{"formula": "SiO2 film on Si3N4", "case": "Si atom (bonded to 2 O at 1.61 to 1.65 Å and 2 N at 1.71 to 1.73 Å; 0.8 Å into the amorphous SiO2 from the interface) in a stack", "xc": "PBEsol ΔSCF on HSE06 geometries", "remark": "atoms' shifts narrowly missed their lab check; one small model of the interface; the frozen core made Si's shifts 12% too large in test molecules; includes this model's interface dipole", "core-level Si 2p binding-energy shift (relative to the mean line inside the amorphous Si3N4) [eV]": 0.89, "initial-state part of the Si 2p shift (relative to the mean line inside the amorphous Si3N4) [eV]": 0.33, "final-state (screening) part of the Si 2p shift (relative to the mean line inside the amorphous Si3N4) [eV]": 0.56}